DFT-HSE06 gives Ag₃Bi₂Cs₂Rb (R-3m, no. 166) a calculated minimum direct band gap of 1.96 eV, a calculated band gap with SOC of 1.37 eV and a calculated minimum direct band gap with spin-orbit coupling of 1.67 eV.

DFT-HSE06 gives C₅H₇NO (P2₁/c, no. 14) a calculated minimum direct band gap of 4.37 eV and a calculated band gap with SOC of 4.37 eV.

DFT-HSE06 predicts that Rb2Ni2US4 (C2/m) has a calculated minimum direct band gap of 1.47 eV.

DFT-HSE06 gives NiO₂₄P₆W₃ (P1, no. 1) a calculated minimum direct band gap of 1.24 eV.

DFT-HSE06 gives Br₆H₂Si (C2/c, no. 15) a calculated minimum direct band gap of 5.32 eV and a calculated band gap with SOC of 5.23 eV.

r2SCAN+U predicts that I₆Na₂PuTl (R3, no. 146) has a calculated minimum direct band gap of 1.64 eV and a calculated band gap with SOC of 1.62 eV.

r2SCAN+U gives Ca₂LaMoO₆ (P2₁/c, no. 14) a calculated minimum direct band gap of 1.26 eV.

DFT-r2SCAN predicts that KPuMo2O8 (P-3m1) has a calculated minimum direct band gap of 0.79 eV and a calculated band gap with SOC of 0.27 eV.

DFT-HSE06 gives KZnUN3 (P21/m) a calculated minimum direct band gap of 2.40 eV, a calculated band gap with SOC of 2.22 eV and a calculated minimum direct band gap with spin-orbit coupling of 2.26 eV.

GW (G0W0 from r2SCAN) gives F₂INaO₂ (Cmcm, no. 63) a calculated minimum direct band gap of 7.72 eV, a VBM quasiparticle weight Z of 0.78, a quasi-particle pole strength at the conduction band bottom of 0.83, a calculated band gap with SOC of 7.55 eV and a calculated minimum direct band gap with spin-orbit coupling of 7.63 eV.

DFT-HSE06 predicts that BeRbSe₃Ti (P2₁/m, no. 11) has a calculated minimum direct band gap of 1.11 eV.

DFT-HSE06 gives AsBiCNa₂O₇ (P2₁/m, no. 11) a calculated minimum direct band gap of 4.97 eV, a calculated band gap with SOC of 4.28 eV and a calculated minimum direct band gap with spin-orbit coupling of 4.32 eV.